First-principles data

Crystal & Symmetry & System & experiment & Method & Result \\
\hline
PRh$_3$Y & I4mm & (100) surface, t$_{film}$ = 3.9 Å & - & PET-OMAD-S (machine-learned potential) & surface energy γ 1.8 J/m² \\
MoSe$_7$TeW$_3$ & Pm & $\mathrm{S_{Se}}$ center (site 5 of 7), 1/28 substitution & - & HSE06+D3(BJ) & calculated largest energy gap near the Fermi level 1.100 eV; calculated gap between the highest occupied and lowest unoccupied levels 1.100 eV \\
GeMn$_3$ & Pm$\bar{3}$m & $\mathrm{Pt_{Ge}}$ center, 1/8 substitution & - & GGA-PBEsol & unit-cell parameter a 3.590 angstrom; mean dopant–neighbour distance over the 12 closest atoms 2.541 angstrom; ΔV/V (per-atom volumes) -0.190 % \\
As$_4$Ga$_3$In$_5$P$_4$ & Cm & - & - & GGA-PBEsol & formation enthalpy -0.2 eV atom⁻¹ \\
Al$_3$Au$_8$La$_3$ & P$\bar{1}$ & $\mathrm{V_{Al}}^{0}$ center (5-fold site), relative to the pure elements, supercell of 28 atoms & - & r2SCAN meta-GGA & E$_f$ 1.7 eV \\
Bi$_2$Te$_3$ & R3m & - & Bi2Te3 (R-3m): hole mass = 0.2 m_e (300 K) & r2SCAN+D3(BJ) & harmonic average of the effective mass of holes over crystal directions 0.212 mₑ \\
K$_3$Na$_3$Pt$_3$SbTe$_5$ & Cm & intermediate defect pair & - & HSE06 hybrid DFT & unit-cell parameter a 12.33 angstrom; cell parameter along the b axis 11.99 angstrom; unit-cell parameter c 12.44 angstrom; minimum distance between the two antimony atoms 3.967 angstrom \\
Cu$_5$Pd$_6$Ta & - & (010) surface slab, ~12 Å slab cut parallel to {110} of the tetragonal parent structure, with Ni occupying the outermost Cu sites & - & GGA-PBEsol & net magnetization 0.0 μB per atom \\